Compound; Space group; Case; Functional; Remark; Result; measured
B27 TiSi(001); -; 10.0 Å thick; PBE; -; surface energy 2.43 J/m2; -
MnP-type NiSi(100); Pnma, orthorhombic; 5.1 Å thick; PBEsol; -; workfunction 4.92 eV; NiSi (Pnma): work function = 4.82 eV
GeSSe; -; neutral Se vacancy in a sheet, 36 atoms per supercell; PBE+D3(BJ); doubtful; workfunction 5.11 eV; -
YAl₂N₃(100); P2₁/m, monoclinic; 16.7 Å thick; PBEsol; -; workfunction 2.97 eV; -